Simulation summary

Compound	System	Method	Remark	Result
amorphous InGaZnO4	O atom (neighbours Ga at 1.84 Å (which has 4 O), In at 2.06 Å (4 O), In at 2.22 Å (6 O); 2.46 Å from the defect) at an O vacancy (charge +2; the missing O was bonded to 2 In and 1 Ga; nearest metals Ga at 2.1 Å, In at 2.5 Å, In at 2.5 Å, Ga at 2.6 Å and Ga at 3.3 Å)	r²SCAN ΔSCF	not checked against measurements; a learned potential made the glass; without the cell's charged background, about 0.2 eV higher per unit of positive charge	core-level O 1s binding-energy shift (relative to its element's mean in the defect-free film) 0.32 eV
hydroxylated α-Al2O3(0001), with 15.3 bridging OH per nm²	O atom (in C3H8AlO2; bonded to C and Al; accepting an H bond from O) of the adsorbed product of the step O-AlMe(OiPr)* + H2O → O-Al(OH)(OiPr)* + CH4 (earlier: AlMe2(OiPr) monomer binds at O-H and loses Me as CH4), coverage 0.73 per nm²	PBEsol ΔSCF on r²SCAN+rVV10 geometries	not checked against measurements; the product may have lower forms	core-level O 1s binding-energy shift (relative to O bonded to C and Al in gaseous AlMe2(OiPr)) -1.89 eV
pristine NiAl(110)	O atom (bonded to C and Si, and to Al of the surface; O-C 1.44 Å, O-Si 1.95 Å, O-surface Al 1.85 Å; one of 2 alike) of intact adsorbed Si(OEt)4, coverage 1.08 per nm²	r²SCAN ΔSCF on r²SCAN+rVV10 geometries	not checked against measurements; partly dissociated, with a bond stretched by over 18%	core-level O 1s binding-energy shift (relative to O bonded to C and Si in gaseous Si(OEt)4, after adding the adsorbate-free surface's work function) -1.03 eV; initial-state part of the O 1s shift (relative to O bonded to C and Si in gaseous Si(OEt)4, after adding the adsorbate-free surface's work function) 1.61 eV; final-state (screening) part of the O 1s shift (relative to O bonded to C and Si in gaseous Si(OEt)4, after adding the adsorbate-free surface's work function) -2.64 eV
monoclinic hafnium(IV) oxide	Bi on the Hf site, charge -1, atom: O with 3 Hf at 2.11 to 2.20 Å and 1 Bi at 2.43 Å, 2.4 Å from the defect	r²SCAN ΔSCF	such values missed their lab check	core-level O 1s binding-energy shift (relative to the same site in the perfect crystal) -0.62 eV; core-level O 1s binding-energy shift (relative to the mean over O's sites in the perfect crystal) -0.37 eV; initial-state part of the O 1s shift (relative to the same site in the perfect crystal) -0.42 eV; final-state (screening) part of the O 1s shift (relative to the same site in the perfect crystal) -0.20 eV
dehydrated a-SiO2 (strained, exposed Si sites, 1.4 free OH nm⁻²)	O atom (bonded to C and Hf, and to Si of the surface; O-C 1.44 Å, O-Hf 2.14 Å, O-surface Si 1.75 Å) of intact adsorbed Hf(OMe)4, coverage 0.69 per nm²	PBEsol ΔSCF on r²SCAN+rVV10 geometries	not checked against measurements; one small patch, and a learned potential made the glass; the surface is metastable, as it has a lower form; at best metastable, as a reacted form is lower	core-level O 1s binding-energy shift (relative to O bonded to C and Hf in gaseous Hf(OMe)4) 2.43 eV
0.5 ML O(3-fold hollow)/Mo(110)-(2×1)	O atom (in C6H15O3Si; bonded to C and Si, and to Mo of the surface) of reacted Si(OEt)4 (split into C6H15O3Si (on Mo and O) and C2H5O (on Mo)), coverage 0.89 per nm²	RPBE ΔSCF on r²SCAN+rVV10 geometries	not checked against measurements; other products may be lower	core-level O 1s binding-energy shift (relative to O bonded to C and Si in gaseous Si(OEt)4, after adding the adsorbate-free surface's work function) 0.16 eV
β-gallium sesquioxide	vacancy-N pair (Vac_O–N_O), charge +1, on the Ga site with 4 O at 1.84 to 1.87 Å, the O site with 4 Ga at 1.87 to 2.08 Å and the O site with 4 Ga at 1.87 to 2.08 Å, atom: O with 4 Ga at 1.89 to 2.06 Å, 2.1 Å from the defect	HSE06 ΔSCF on r²SCAN geometries	such values missed their lab check	core-level O 1s binding-energy shift (relative to the same site in the perfect crystal) 0.93 eV; core-level O 1s binding-energy shift (relative to the mean over O's sites in the perfect crystal) 0.70 eV
anatase titanium(IV) oxide	F on the O site, charge +1, atom: O with 3 Ti at 1.82 to 2.03 Å, 3.8 Å from the defect	PBEsol ΔSCF on r²SCAN geometries	such values missed their lab check	core-level O 1s binding-energy shift (relative to the perfect crystal) 0.37 eV
a-HfO2/a-SiO2 between TiN(001) electrodes with 1.7 extra O atoms per nm²	O atom (bonded to 1 Ti at 1.96 Å and 2 Hf at 2.00 to 2.13 Å; 2.7 Å from the defect's centre; 1.9 Å into the amorphous HfO2 from the electrode's outer plane) at interstitial F (1.8 Å into the amorphous HfO2 from the electrode's outer plane) in a stack	PBEsol ΔSCF on r²SCAN geometries	atoms' shifts narrowly missed their lab check; one small model of the interface; includes a wider rearrangement of the stack; the shift's zero is unsure by a few tenths of an eV	core-level O 1s binding-energy shift (relative to the mean line 3 to 5.5 Å from the metal in the amorphous HfO2 without the defect) -0.83 eV; initial-state part of the O 1s shift (relative to the mean line 3 to 5.5 Å from the metal in the amorphous HfO2 without the defect) -0.48 eV; final-state (screening) part of the O 1s shift (relative to the mean line 3 to 5.5 Å from the metal in the amorphous HfO2 without the defect) -0.35 eV
a-In–Ga–Zn–O with cation ratio In:Ga:Zn = 4:1:1	O atom (neighbours Zn at 2.02 Å (which has 4 O), In at 2.13 Å (5 O), In at 2.23 Å (5 O), In at 2.26 Å (5 O); 2.54 Å from the defect) at interstitial H (charge -1; as H on metal; nearest metals In at 1.8 Å, In at 2.0 Å, In at 2.9 Å, In at 3.0 Å and Ga at 3.0 Å)	LAK ΔSCF on r²SCAN geometries	not checked against measurements; a learned potential made the glass; usually not the lowest form at this charge; without the cell's charged background, about 0.2 eV higher per unit of positive charge	core-level O 1s binding-energy shift (relative to its element's mean in the defect-free film) -0.64 eV
a-In–Ga–Zn–O with cation ratio In:Ga:Zn = 5:1:6	O atom (neighbours Zn at 1.93 Å (which has 4 O), In at 2.07 Å (5 O), In at 2.12 Å (5 O)), defect-free, quenched sample 4	LAK ΔSCF on r²SCAN geometries	not checked against measurements; a learned potential made the glass	core-level O 1s binding-energy shift (relative to its element's mean in the defect-free film) -0.10 eV
amorphous Al2O3 on amorphous InGa3Zn2O8	O atom (bonded to 3 Al at 1.77 to 1.87 Å; 2.4 Å from the defect's centre; 5.3 Å into the amorphous Al2O3 from the interface) at an O vacancy (charge 0; 5.2 Å into the amorphous Al2O3 from the interface) in a stack	HSE06 ΔSCF	atoms' shifts narrowly missed their lab check; one small model of the interface	core-level O 1s binding-energy shift (relative to the same atom without the defect) -0.04 eV
monoclinic HfO2(001) between Ti3AlC(001) electrodes	O atom (bonded to 3 Hf at 2.04 to 2.24 Å; 4.7 Å into the monoclinic HfO2(001) from the electrode's outer plane) in a stack	PBEsol ΔSCF on r²SCAN geometries	atoms' shifts narrowly missed their lab check; one small model of the interface; the stack's own moments are left out; the shift's zero is unsure by a few tenths of an eV	core-level O 1s binding-energy shift (relative to the mean line 3 to 5.5 Å from the metal in the monoclinic HfO2(001)) -0.18 eV; initial-state part of the O 1s shift (relative to the mean line 3 to 5.5 Å from the metal in the monoclinic HfO2(001)) -0.23 eV; final-state (screening) part of the O 1s shift (relative to the mean line 3 to 5.5 Å from the metal in the monoclinic HfO2(001)) 0.05 eV
bare Ru(0001)	O atom (bonded to 3 Ru of the surface) of reacted N2O (split into N2 (on Ru) and O (on Ru)), coverage 0.99 per nm²	PBEsol ΔSCF on r²SCAN+rVV10 geometries	not checked against measurements; other products may be lower	core-level O 1s binding-energy shift (relative to O bonded to N in gaseous N2O, after adding the adsorbate-free surface's work function) -5.99 eV
4H-SiC(0001) with a full monolayer of hydrogen atop the surface silicon atoms	O atom (in H3O4Ru; bonded to H and Ru, and to Si of the surface; O-Ru 2.14 Å, O-surface Si 1.76 Å; one of 2 alike) of reacted RuO4 (split into ORu (on C and Si) and 3 × OH (with H from the slab, on Si)), coverage 1.02 per nm²	PBEsol ΔSCF on r²SCAN+rVV10 geometries	not checked against measurements; other products may be lower	core-level O 1s binding-energy shift (relative to O bonded to Ru in gaseous RuO4) -2.38 eV
amorphous SiO2 film on amorphous InGaZnO4	O atom (bonded to 1 H at 0.97 Å, 1 Si at 1.65 Å and 1 In at 2.30 Å; bonded to the added H; 1.0 Å into the amorphous SiO2 from the interface) at interstitial H (charge +1; 1.8 Å into the amorphous SiO2 from the interface) in a stack	r²SCAN ΔSCF on HSE06 geometries	atoms' shifts narrowly missed their lab check; one small model of the interface; includes a wider rearrangement of the stack; includes this model's interface dipole	core-level O 1s binding-energy shift (relative to the mean line inside the amorphous InGaZnO4 without the defect) 2.39 eV